Calculated properties

Calculations on MgZnF4 (magnesium zinc fluoride) (Cmmm) (subjected to -2% equibiaxial strain parallel to (001), a {001} plane of the underlying tetragonal lattice) with HSE06@PBE yield a calculated largest energy gap near the Fermi level of 7.266 eV and a calculated energy gap between occupied and unoccupied states of 7.266 eV.